Q: What does LDA give for orthorhombic hafnium monosilicide in Cmcm?
A: The density of states within about 0.2 eV of the Fermi energy is 0.249 states/eV per atom and the structural energy difference relative to the Pnma form is 1.55 meV atom⁻¹.

Task: estimate the MACE-MPA-0 (machine-learned potential) result for Y2Cu3Zn in Cm.
Answer: formation energy -0.30 eV atom⁻¹